Formula & Space group & System & Theory & Remark & Result \\
\hline
Ba2AlNbO6 (barium aluminum niobate) & P4/mmm & - & DFT-PBEsol & without LO-TO splitting & highest phonon wavenumber at q = 0 (without LO–TO splitting) 685 cm^-1 \\
LaNiO2 & P4/mmm & -2% isotropic strain within the (100) plane & DFT-HSE06 & - & magnetic moment per atom 0.2 Bohr magnetons per atom \\